First-principles data

Formula, Space group, Case, Theory, Calculated Eg [eV]
FePd4Pt4, I4/mmm, "(110) surface plane, t_film = 11.6 Å", HSE06, 0.00
MnRuNiGa, F-43m, -, r2SCAN, 0.00